Simulation summary

amorphous SiO2 with 4.1 OH per 100 Å² of surface, reaction PH2(tBu) → C4H10P* + H* (by P-H scission, with the H going to the surface's O, opening one of the surface's Si-O bonds; PH2(tBu) = (tert-butyl)phosphine), 1.45 nm² supercell, gas pressure 10 Pa by transition-state theory on ωB97M-V//r2SCAN+rVV10 (remark: r2SCAN+rVV10 missed its lab check on sticking probabilities; a lower path may exist; one patch of a glass that a learned potential made; the product can fall back, so it assumes a further step that takes 1 s; the slab has a lower form; with estimated vibrations) → log10(net TOF / s⁻¹) at 150 °C, without competing reactions -24.6, log10(net TOF / s⁻¹) at 250 °C, without competing reactions -20.5, log10(net TOF / s⁻¹) at 350 °C, without competing reactions -19.3, log10(net TOF / s⁻¹) at 450 °C, without competing reactions -18.6
a-InGaZnO4 obtained at a quenching rate of 270 K ps⁻¹, Ga atom (bonded to 4 O at 1.83 to 1.91 Å) (the higher in coupling of 2 such), quenched sample no. 7, free of defects by LAK on r2SCAN geometries (remark: such values missed their lab check; a learned potential made the glass) → nuclear quadrupole coupling constant C_Q of ⁷¹Ga 20.2 MHz